DFT-r2SCAN run on LiSrAlF6 (space group P-31c) finished: magnetic moment = 0.00 μB/atom
DFT-HSE06 run on InB3O6 (space group No. 146) finished: calculated least direct gap = 3.88 eV
DFT-r2SCAN run on Mg2Ir5ZnB2 (space group No. 127), (310) slab finished: surface energy = 2.18 J/m2
r²SCAN+rVV10 run on Sc10Se19 (space group No. 86) finished: formation energy = -1.58 eV/atom